With r2SCAN+rVV10, we obtain for GeO2 on Ge(001) (remark: an idealized interface; not checked against measurements) an inverse interface capacitance with frozen ions of 0.3 m²/F and an added equivalent oxide thickness with frozen ions of 0.1 Å.
Calculations on a film of ZnGa2O4(110) on FeCo(110) with r2SCAN+rVV10 (remark: carriers leaked into the film; an idealized interface; this method failed its lab check) yield an inverse interface capacitance with frozen ions of -2.5 m²/F and an added equivalent oxide thickness with frozen ions of -0.9 Å.
Calculations on a film of t-ZrO2(001) on tetragonal MoO2(001) with r2SCAN+rVV10 (remark: an idealized interface; this method failed its lab check) yield an inverse interface capacitance with frozen ions of 3.7 m²/F and an added equivalent oxide thickness with frozen ions of 1.3 Å.
With r2SCAN+rVV10, we obtain for a film of TiO2(112) [I41/amd] on Pt(100) (remark: an idealized interface; this method failed its lab check) an inverse interface capacitance with frozen ions of 0.0 m²/F and an added equivalent oxide thickness with frozen ions of 0.0 Å.
With r2SCAN+rVV10, we obtain for a film of epitaxial SrF2 on Si(111) (remark: an idealized interface; not checked against measurements) an inverse interface capacitance with frozen ions of 3.0 m²/F and an added equivalent oxide thickness with frozen ions of 1.0 Å.
With r2SCAN+rVV10, we obtain for a film of LaOBr(001) on NiAl(110) (remark: an idealized interface; this method failed its lab check) an inverse interface capacitance with frozen ions of 7.3 m²/F and an added equivalent oxide thickness with frozen ions of 2.5 Å.
With r2SCAN+rVV10, we obtain for epitaxial CaF2 on Si(111) (remark: an idealized interface; not checked against measurements) an inverse interface capacitance with frozen ions of 2.7 m²/F and an added equivalent oxide thickness with frozen ions of 0.9 Å.
With r2SCAN+rVV10, we obtain for Pnma CaZrO3(010) on Fm-3m Au(100) (remark: an idealized interface; this method failed its lab check) an inverse interface capacitance with frozen ions of -0.7 m²/F and an added equivalent oxide thickness with frozen ions of -0.2 Å.
Calculations on a film of hexagonal BN(0001) on Fe(110) with r2SCAN+rVV10 (remark: an idealized interface; this method failed its lab check) yield an inverse interface capacitance with frozen ions of -4.0 m²/F and an added equivalent oxide thickness with frozen ions of -1.4 Å.
With r2SCAN+rVV10, we obtain for a film of LaOBr(001) on hexagonal Co(10-10) (remark: carriers leaked into the film; an idealized interface; this method failed its lab check) an inverse interface capacitance with frozen ions of -0.7 m²/F and an added equivalent oxide thickness with frozen ions of -0.2 Å.
With r2SCAN+rVV10, we obtain for a film of cubic LaAlO3(110) (distorted by relaxation) on SrRuO3(100) (remark: an idealized interface; this method failed its lab check) an inverse interface capacitance with frozen ions of 2.3 m²/F and an added equivalent oxide thickness with frozen ions of 0.8 Å.
With r2SCAN+rVV10, we obtain for a film of hexagonal BN(0001) on 1L HfSe2 (remark: an idealized interface; this method failed its lab check) an inverse interface capacitance with frozen ions of 8.3 m²/F and an added equivalent oxide thickness with frozen ions of 2.9 Å.
With r2SCAN+rVV10, we obtain for a film of BeO(10-10) on Mo2N(100) (remark: an idealized interface; this method failed its lab check) an inverse interface capacitance with frozen ions of 0.2 m²/F and an added equivalent oxide thickness with frozen ions of 0.1 Å.
With r2SCAN+rVV10, we obtain for a film of trigonal Si3N4(10-10) on Pd(110) (remark: an idealized interface; this method failed its lab check) an inverse interface capacitance with frozen ions of -3.4 m²/F and an added equivalent oxide thickness with frozen ions of -1.2 Å.
Calculations on Pnma LaLuO3(100) on Fm-3m Al(110) with r2SCAN+rVV10 (remark: an idealized interface; this method failed its lab check) yield an inverse interface capacitance with frozen ions of 0.4 m²/F and an added equivalent oxide thickness with frozen ions of 0.1 Å.
Calculations on a film of t-HfO2(100) (distorted by relaxation) on TiAl(101) with r2SCAN+rVV10 (remark: an idealized interface; this method failed its lab check) yield an inverse interface capacitance with frozen ions of 0.2 m²/F and an added equivalent oxide thickness with frozen ions of 0.1 Å.
With r2SCAN+rVV10, we obtain for a film of SrF2(111) on 1L WS2 (remark: an idealized interface; this method failed its lab check) an inverse interface capacitance with frozen ions of 8.8 m²/F and an added equivalent oxide thickness with frozen ions of 3.1 Å.
With r2SCAN+rVV10, we obtain for a film of BiOCl(001) on body-centered cubic W(100) (remark: carriers leaked into the film; an idealized interface; this method failed its lab check) an inverse interface capacitance with frozen ions of -1.5 m²/F and an added equivalent oxide thickness with frozen ions of -0.5 Å.
Calculations on P-3m1 Mg(OH)2(0001) on P42/mnm IrO2(101) with r2SCAN+rVV10 (remark: an idealized interface; this method failed its lab check) yield an inverse interface capacitance with frozen ions of 2.0 m²/F and an added equivalent oxide thickness with frozen ions of 0.7 Å.
Calculations on a film of MgF2(100) on ZrN(100) with r2SCAN+rVV10 (remark: an idealized interface; this method failed its lab check) yield an inverse interface capacitance with frozen ions of -4.3 m²/F and an added equivalent oxide thickness with frozen ions of -1.5 Å.
Calculations on a film of SiO2(001) [I-42d] on Ni(100) with r2SCAN+rVV10 (remark: an idealized interface; this method failed its lab check) yield an inverse interface capacitance with frozen ions of -4.4 m²/F and an added equivalent oxide thickness with frozen ions of -1.5 Å.
Calculations on a film of CaF2(111) on 1L HfSe2 with r2SCAN+rVV10 (remark: an idealized interface; this method failed its lab check) yield an inverse interface capacitance with frozen ions of 8.8 m²/F and an added equivalent oxide thickness with frozen ions of 3.0 Å.
Calculations on a film of Y2O3(110) on body-centered cubic W(110) with r2SCAN+rVV10 (remark: an idealized interface; this method failed its lab check) yield an inverse interface capacitance with frozen ions of 0.2 m²/F and an added equivalent oxide thickness with frozen ions of 0.1 Å.
With r2SCAN+rVV10, we obtain for a film of SiO2(100) [I-42d] on WC(11-20) (remark: an idealized interface; this method failed its lab check) an inverse interface capacitance with frozen ions of -1.8 m²/F and an added equivalent oxide thickness with frozen ions of -0.6 Å.